Computed values

ZrTi2MnO6 (R3, No. 146) by LDA (remark: doubtful) -> magnetization M 0.30 μ_B/atom